Computed values

## non-crystalline Ga-Zn oxide of metal composition Ga:Zn = 1:2, O atom (neighbours Zn at 1.84 Å (which has 3 O), Zn at 1.98 Å (4 O), Zn at 2.00 Å (4 O), Zn at 2.02 Å (4 O); 3.3 Å from the defect) at an O vacancy (charge +2; the missing O was bonded to 4 Zn; nearest metals Zn at 2.4 Å, Zn at 2.5 Å, Zn at 2.7 Å, Zn at 2.8 Å and Zn at 3.2 Å)
LAK with a full core hole on r2SCAN geometries results
remark: such values missed their lab check; a learned potential made the glass
defect-induced shift of the same atom's O K-edge onset: -0.52 eV
O K-edge XAS centroid shift vs. the same atom in the defect-free structure: 0.36 eV

## non-crystalline In-Ga oxide of metal composition In:Ga = 1:5, O atom (neighbours Ga at 1.87 Å (which has 5 O), Ga at 1.97 Å (4 O), In at 2.03 Å (6 O); 3.56 Å from the defect) at an O vacancy (charge 0; the missing O was bonded to 4 Ga; nearest metals Ga at 1.9 Å, Ga at 1.9 Å, Ga at 2.4 Å, Ga at 2.8 Å and Ga at 3.1 Å)
LAK with a full core hole on r2SCAN geometries results
remark: such values missed their lab check; a learned potential made the glass; includes a lasting rearrangement of the glass
defect-induced shift of the same atom's O K-edge onset: -0.94 eV
O K-edge XAS centroid shift vs. the same atom in the defect-free structure: 0.21 eV